DFT results

DFT-PBE run on BiCl2F in #123 (remark: doubtful: the cell and its end members may not have kept one structure) finished: formation energy referenced to the Pm-3m phases of BiF3 and BiCl3 = -0.511 meV atom⁻¹